Calculated properties

Formula, Symmetry, System, Theory, Remark, Result, experiment
Mg5NiPt6(001) slab, "Immm, orthorhombic", -, DFT-r2SCAN, -, work function Φ 4.17 eV, -
ScNi4In(111) slab, "F-43m, cubic", nonmagnetic calculation, DFT-r2SCAN, -, specific surface energy 1.87 J m⁻², -
SrAu2GeSe4, "I222, orthorhombic", -, r2SCAN+rVV10, -, mass per unit volume 6.84 g/cm3; energy relative to the most stable decomposition products 33 meV/atom; cohesive energy per atom 3.76 eV per atom, -
NiTi2O5, Cmcm, "temperature: 300, grain: 4", Boltzmann equation in r2SCAN+U, without scattering by spins, "average lattice thermal conductivity at 300 K from the Boltzmann transport equation with r2SCAN+U 8.89 W m-1 K-1; κ_lat along the lowest-conductivity axis (T = 300 K, BTE, r²SCAN+U) 8.67 W m-1 K-1; lattice thermal conductivity anisotropy κ_max/κ_min at 300 K (r2SCAN+U, BTE) 1.07; κl,avg (grain size 4 nm, 300 K, BTE/r2SCAN+U) 2.26 W m-1 K-1", -
BaSrNbSiO6(111) slab, "F-43m, cubic", -, DFT-PBEsol, -, specific surface energy 0.52 J m⁻², -
Ca2V2O7, "P-1, triclinic", -, DFT-r2SCAN, -, clamped-ion dielectric permittivity ε(∞) 3.78; lowest zone-center optical phonon frequency 63 cm^-1; wavenumber of the highest vibrational mode at the Brillouin zone center with TO–LO splitting 992 cm^-1, -
BiTeSe, "C2/m, monoclinic", -, r2SCAN+rVV10, -, shear modulus μ 14 GPa; Young's modulus of elasticity 37 GPa, -
CePa2O7, "R-3m, rhombohedral", "element: O, site: O3", BSE on r2SCAN, -, energy of the first O K-edge peak below the conduction band minimum (BSE) -1.3 eV; X-ray linear dichroism (XLD) at the oxygen K edge 1.24 Mb, -
Cd4SeS3, "Pmn2_1, orthorhombic", -, HSEsol, -, formation energy -0.75 eV per atom, -
MgCd4S5, "I-4, tetragonal", -, Boltzmann equation in r2SCAN+rVV10, -, "wave-like tunneling fraction of the lattice thermal conductivity at 300 K from the Boltzmann transport equation with r2SCAN 1.43 %; κL anisotropy (max/min) at 300 K from the r²SCAN phonon BTE 1.26; smallest eigenvalue of the κL tensor at 300 K (r2SCAN-BTE) 5.81 W m-1 K-1; average frequency-normalised phonon linewidth at 300 K (Boltzmann transport, r2SCAN) 1.20 %; average κ_lat (r2SCAN+vdW, 300 K) 6.81 W m-1 K-1", -
Ga4AsP3, "P-43m, cubic", temperature: 300, Boltzmann equation in PBEsol, -, "isotropic average of κph at T = 300 K from the Peierls-Boltzmann equation at the PBEsol level 43.75 W m-1 K-1; lowest directional κL at 300 K from the PBEsol phonon Boltzmann transport equation 43.75 W m-1 K-1; lattice thermal conductivity anisotropy κ_max/κ_min at 300 K (PBEsol, BTE) 1.00; mean frequency-normalised phonon broadening at 300 K from Boltzmann transport with the PBEsol functional 0.50 %; κC/(κP + κC) at T = 300 K (PBEsol phonon BTE) 0.45 %", -
CuPt-ordered GaAlAs2, -, -, DFT-r2SCAN, -, "r2SCAN electron-phonon coupling constant λ at a doping of 0.05 holes per atom 0.271; logarithmic average frequency of the Eliashberg function α²F(ω) from r2SCAN with 0.05 doped holes per atom 18.9 meV; Tc (anisotropic, r2SCAN, 0.05 holes/atom) 0.0 K; SC transition temperature (r2SCAN, hole-doped, 0.05 h⁺/atom) 0.0 K", -
Ta3Nb2, "I4/mmm, tetragonal", -, DFT-r2SCAN, -, formation energy 0.00 eV per atom, -
Mg2HgCdSe4, "I-42m, tetragonal", -, DFT-r2SCAN, -, "κ_lat along the a axis at 300 K from the phonon Boltzmann equation in r2SCAN 2.53 W m-1 K-1; κL along b at 300 K (r2SCAN, phonon BTE) 2.53 W m-1 K-1; κL along c at 300 K (r2SCAN-BTE) 1.50 W m-1 K-1; MFP below which phonons contribute 50% of κ_lat at 300 K (r²SCAN, BTE) 20.8 nm; average LTC at 300 K excluding isotope scattering, from r2SCAN Boltzmann transport calculations 2.23 W m-1 K-1; four-phonon scattering rate of heat-carrying phonons normalized to their total rate at 300 K (Boltzmann equation, r2SCAN functional) 25.1 %", -
La2MgNi9, "R3m, rhombohedral", -, DFT-r2SCAN, the magnetic order is undecided, magnetic moment 0.17 μB per atom, -
orthorhombic Sb2Se3, Pnma, -, r2SCAN+rVV10, -, magnetic moment 0.00 μB per atom, -
antifluorite Rb2O, Fm-3m, -, "HSE06, on the structure from r2SCAN+rVV10", -, optical dielectric constant ε∞ calculated with HSE06 2.97, -
MnFe2Co3(10-12) slab, "P-3m1, trigonal", -, DFT-r2SCAN, -, work function Φ 4.87 eV, -
Nb5Ir, Cmmm, (021) surface, DFT-r2SCAN, -, specific surface energy 2.69 J m⁻², -
LiCaNi2Ge2, "Pmn2_1, orthorhombic", -, DFT-r2SCAN, -, formation energy -0.47 eV per atom, -
SbO(AsO4), "P2_12_12_1, orthorhombic", -, AMSET (on r2SCAN's bands), -, electron mobility in the photodiode 62.8 cm²/Vs; μh (photodiode) 1.6 cm²/Vs, -
CuAu-ordered AgInSe2, -, -, Boltzmann equation in r2SCAN, -, "wave-like tunneling fraction of the lattice thermal conductivity at 300 K from the Boltzmann transport equation with r2SCAN 7.47 %; κL anisotropy (max/min) at 300 K from the r²SCAN phonon BTE 1.49; smallest eigenvalue of the κL tensor at 300 K (r2SCAN-BTE) 0.88 W m-1 K-1; average frequency-normalised phonon linewidth at 300 K (Boltzmann transport, r2SCAN) 6.08 %; r2SCAN BTE lattice thermal conductivity at 300 K, averaged over x, y and z 1.17 W m-1 K-1", "AgInSe2 (chalcopyrite, I-42d): thermal conductivity 3 W/(m K) (300 K)"
Zn2InSbO6, "R3, rhombohedral", -, DFT-r2SCAN, -, mass per unit volume 6.79 g/cm3; energy relative to the most stable decomposition products 13 meV/atom; cohesive energy per atom 4.17 eV per atom, -
Zr3TiSn4O12, Pm, (010) surface, DFT-r2SCAN, -, specific surface energy 1.08 J m⁻², -